the reaction Ru(CH2CHCHCH2)(PhEt)* → Ru(CH2CHCHCH2)* + PhEt* on Ru(0001) precovered with 5.0 O per nm² (1.59 nm² cell, PhEt: ethylbenzene) was studied in harmonic transition-state theory on RPBE//rev-vdW-DF2 (remark: may be too fast, as any rise to the separated fragments isn't counted), where its log10 of the reaction probability per collision from the gas (300 °C, if the layer doesn't block it) equals -11.5.